Simulation summary

Calculations on RbNaZn2P2 in P-3m1, trigonal with r2SCAN meta-GGA yield an effective mass of electrons of 0.41 m_e.
Calculations on Pu2O2BrCl in P4mm, tetragonal with HSE06 hybrid DFT yield a calculated direct gap E_g^dir of 2.63 eV.
Calculations on the 237Np Mössbauer spectrum of CdNp2F11 in Ibam with r2SCAN meta-GGA yield a Np IS vs. NpAl2 of -23 mm/s.
Calculations on TlPTeO5 in P-1, triclinic with r2SCAN meta-GGA yield an effective hole mass along a direction tilted 21° from the c axis of 1.9 m_e, a hole eff. mass (26° from a) of 3.9 m_e and an effective mass of holes at 18° to the ac-plane normal of 8.1 m_e.
With r2SCAN+rVV10, we obtain for BaPtBi2 in Cmmm a worst-axis ρ_0λ of 75.0 ×10⁻¹⁶ Ω m².
Calculations on Pu3Al in Pm-3m with r2SCAN meta-GGA yield an average Bader charge of Pu of 0.33 e and an average Bader charge of Al of -0.98 e.
With r2SCAN meta-GGA, we obtain for Ni5GaAs2 in Immm a R at λ = 450 nm of 44 %, a R at λ = 550 nm of 54 %, a R at λ = 633 nm of 62 % and a R at λ = 650 nm of 62 %.
With HSE06 hybrid DFT, we obtain for CaMgB12 in P4/mmm a calculated band gap of 0.74 eV.
With r2SCAN+rVV10, we obtain for RhF6 in Pnma, orthorhombic a calculated band gap of 1.33 eV.
Calculations on Pd3Zn8 in C2/m, monoclinic with r2SCAN meta-GGA yield a L* of 82, a CIELAB a* of 2, a b* of 6 and a C*_ab of 7.
Calculations on ScCuAu4Al2 in R-3m, rhombohedral with r2SCAN meta-GGA yield an EFG tensor eigenvalue V_zz for Sc of -0.44 ×10²¹ V/m², a scandium electric field gradient (EFG) asymmetry parameter of 0.00, an abs(C_Q) for Sc of 2.32 MHz, a highest ν_NQR(Sc) of 0.496 MHz, an EFG tensor eigenvalue V_zz for Al of 1.41 ×10²¹ V/m² and an aluminum electric field gradient (EFG) asymmetry parameter of 0.00.
Calculations on CaPt3Ge in P4mm, tetragonal with r2SCAN meta-GGA yield an imaginary part of the interband dielectric function at 0.5 eV of 26, an imaginary part of the interband dielectric function at 0.75 eV of 32, an imaginary part of the interband dielectric function at 1 eV of 29, an imaginary part of the interband dielectric function at 1.25 eV of 27, an imaginary part of the interband dielectric function at 1.5 eV of 34 and an imaginary part of the interband dielectric function at 2 eV of 23.
Calculations on LiSc(CN2)2 in Pbcn with r2SCAN meta-GGA yield an energy separation between the two highest valence bands of 0.00 eV.
With r2SCAN meta-GGA, we obtain for YAu7Al5 in Imm2 a calculated E_g^SOC of 0.00 eV.
Calculations on Hf2CoNi in Amm2, orthorhombic with r2SCAN meta-GGA yield a nearest-neighbour bond length d(Co–Ni) of 2.63 angstrom and a nearest-neighbour bond length d(Hf–Co) of 2.64 angstrom.
Calculations on La2Ni9Si in Cmmm, orthorhombic with r2SCAN meta-GGA yield a 5d orbital population per La atom (occupied states) of 2.5, a normalized first moment of the occupied La 5d projected density of states about E_F of -2.90 eV, a 4f orbital population per La atom (occupied states) of 0.3, a normalized first moment of the occupied La 4f projected density of states about E_F of -1.88 eV, a 3d orbital population per Ni atom (occupied states) of 8.9 and a normalized first moment of the occupied Ni 3d projected density of states about E_F of -1.84 eV.